DFT results

MoOCl4* dissociation into MoCl4* and O* on the Si-terminated (112) surface of tetragonal MoSi2 with 19.4 preadsorbed Mo atoms per nm², 1.24 nm² cell | optB88-vdW//rev-vdW-DF2 (remark: the same calculation in rev-vdW-DF2 missed its lab check on clean surfaces' barriers; the barrier may be far too high, as the path may not begin at the reactant's lowest pose; the surface itself rearranges; the layer rearranges into a lower form than its reference; only an estimate, as no saddle converged; the clean surface's value is doubtful) | ETS(covered) − ETS(clean), both relative to the gas phase: -4.55 eV
Si(001)-(2×1):H, reaction GaCH3(g) + H* → GaH(CH3)* (insertion in a surface bond) at a surface Ge atom next to Si, 2.36 nm² cell | r²SCAN+rVV10 (remark: not checked against measurements) | forward barrier from the adsorbed state: 0.77 eV | barrier height measured from the separated reactants: 0.09 eV | reverse activation energy: 1.57 eV
CH2F2* → CHF2* + H* on Ir(211) | RPBE//rev-vdW-DF2 (remark: not checked against measurements) | ΔE of reaction with adsorbates at infinite separation: -0.65 eV
Si (Fd-3m) doped with 0.781 at.% substitutional Sn (3.9×10²⁰ cm⁻³), periodic array of neutral dopants, at the undoped r2SCAN lattice, site symmetry -43m | DFT-r2SCAN (remark: not checked against measurements) | interatomic distance from Sn averaged over its first nearest neighbors (1NN): 2.525 Å | magnitude of the Sn off-centring from the lattice site: 0.00 Å | mean NN distance dNN of the replaced atom (undoped host): 2.357 Å
gas-phase abstraction Ni(tmeda)Cl2 + CH3 → Ni(tmeda)Cl + CH3Cl, tmeda: tetramethylethylenediamine | transition-state theory with Eckart tunneling on PBE0-D3(BJ)//ωB97X-D3(BJ) (remark: not checked against measurements; spin-contaminated; a far lower saddle may exist) | log₁₀ of the rate coefficient in cm³ molecule⁻¹ s⁻¹ at 100 °C in the high-pressure limit: -22.7 | log₁₀ of the rate coefficient in cm³ molecule⁻¹ s⁻¹ at 200 °C in the high-pressure limit: -20.8 | log₁₀ of the rate coefficient in cm³ molecule⁻¹ s⁻¹ at 300 °C in the high-pressure limit: -19.6 | log₁₀ of the rate coefficient in cm³ molecule⁻¹ s⁻¹ at 400 °C in the high-pressure limit: -18.7
single Ta adsorbate per surface cell on the (110) surface of CsCl-type RuAl, 101 Å² surface cell | DFT-r2SCAN | mean Al-Ta nearest-neighbour distance for bonds between added atoms and the substrate: 2.82 Å | mean Ru-Ta nearest-neighbour distance for bonds between added atoms and the substrate: 2.28 Å
bond-breaking step SiH4* → SiH3* + H* on chlorine-precovered rhodium (111), 4.0 Cl nm⁻², 1.01 nm² cell | RPBE//rev-vdW-DF2 (remark: an adsorbed state may be short-lived; no saddle was found on the path; further bonds break past the saddle) | energy of the highest point on the proposed reaction path with respect to the isolated adsorbed products: 1.53 eV
rutile magnesium fluoride (No. 136), point defect Sc_{Mg} | r²SCAN with HSE06 band edges (remark: this method missed its lab check on levels) | ZPL energy for hole capture by the 0 charge state: 7.69 eV | reorganisation energy λ for hole capture by a centre of charge 0: 1.84 eV | average phonon energy for hole capture in charge state 0: 59 meV | S (Huang–Rhys, lower bound) for h⁺ capture at q = 0: 31.1 | classical barrier height Eb for nonradiative h⁺ capture at q = 0: 4.66 eV | emission FWHM at 300 K for hole capture in charge state 0: 0.86 eV
methylated amorphous SiO2 (a model of SiOCH), with 2.8 Si-CH3 and 1.4 OH per nm², bis(2,4-dimethylpentadienyl)ruthenium adsorbed on a full inhibitor layer of (dimethylamino)trimethylsilane (bound by SiMe3(NMe2) + H* → SiC3H9* + C2H7N; 0.7 per nm²), 1.45 nm² cell | rev-vdW-DF2//r²SCAN+rVV10 (remark: not checked against measurements; one patch of a glass that a learned potential made; the slab may have a lower form) | molecular adsorption energy (negative if bound): -0.62 eV
polar orthorhombic (Pca21) ZrO2 with B on 6.25% of the cation sites and compensating vacancies on 1.56% of the O sites, stress-free, one quasi-random Zr30B2O63 cell, single domain, axis 1 the long one and 3 along the polarization as counted from fluorite | DFT (LDA) (remark: not checked against measurements) | 33 component of the piezoelectric strain tensor d: -1.1 pm/V | 31 component of the piezoelectric strain tensor d: 0.3 pm/V | 32 component of the piezoelectric strain tensor d: -3.2 pm/V | 15 component of the piezoelectric strain tensor d: -0.7 pm/V | 24 component of the piezoelectric strain tensor d: 10.1 pm/V | film piezoelectric modulus d33,f under substrate clamping, along c: -2.20 pm/V
the gas-phase dissociative ionization e⁻ + As(NH2)2 → As(NH2)⁺ + NH2 + 2 e⁻ | ωB97M-V//ωB97X-D3(BJ) (remark: not checked against measurements) | thermochemical reaction threshold ΔE(0 K): 10.28 eV
clean Ge-terminated Si(001)-(2×1), reaction C (adatom) + Ge (top layer) → C (top layer) + Ge (adatom) (incorporation of an adatom), 2.36 nm² cell | HSE06-D3(BJ)//r²SCAN+rVV10 (remark: not checked against measurements; includes a rearrangement of the surface) | energy change on incorporation (negative if favorable): -1.60 eV
reaction NH3* + I* → NH2* + HI* on the Ru(0001) surface | harmonic transition-state theory on r²SCAN+rVV10//rev-vdW-DF2 (remark: the same calculation in rev-vdW-DF2 missed its lab check on barriers; only an estimate, as no saddle converged) | log₁₀(k1/s⁻¹), forward step, per site with θ = 1 for each adsorbed reactant, T = 200 °C: -10.9 | log₁₀(k1/s⁻¹), forward step, per site with θ = 1 for each adsorbed reactant, T = 300 °C: -7.0 | log₁₀(k1/s⁻¹), forward step, per site with θ = 1 for each adsorbed reactant, T = 400 °C: -4.2 | log10 of the site-normalized backward rate constant in s⁻¹ at unit coverages, 300 °C: 12.7
a free-standing (001) film of 6 cation layers cut from monoclinic (P21/c) HfO2, at +3% biaxial strain, bare | PBEsol on r²SCAN+rVV10 geometries (remark: not checked against measurements) | surface energy σ (mean of both faces, relative to the equally strained crystal): 1.69 J m-2 | formation energy from unstrained monoclinic (P21/c) bulk: 569.5 meV per cation | bulk energy difference ΔE (equally strained parent crystal minus unstrained monoclinic P21/c): 77.4 meV per cation | magnitude of the vacuum-level offset between the two faces: 0.00 eV
second transition state in the aqueous cleavage of the Si-Si bond of SiH2(OH)-SiH2PH2 (a cluster model of phosphorus-doped silicon) by F⁻, 3 further explicit waters, etchant at 1 mol/L, associative path; at this point: Si-Si breaks | ωB97M-V/SMD//B3LYP-D4 | Wiberg bond order between the central Si and the leaving Si: 0.31 | central Si atomic charge (IAO): 1.33 e | net atomic charge of the leaving Si from IAO population analysis: -0.13 e
Mg3Au (P-3c1), r2SCAN structure | HSE06 + Boltzmann transport with a constant mean free path (remark: the same calculation in r2SCAN missed its lab check; a component's sign depends on the scattering that is assumed) | weak-field ordinary Hall coefficient at 295 K with the magnetic field along the a axis: 2.49 ×10⁻¹⁰ m³/C | ordinary Hall resistivity per unit field ρH/B at 295 K for weak B along c (negative for electron-like conduction): -0.776 ×10⁻¹⁰ m³/C | directional mean of the ordinary Hall coefficient for ωcτ ≪ 1 at 295 K (RH < 0 for electrons): 1.40 ×10⁻¹⁰ m³/C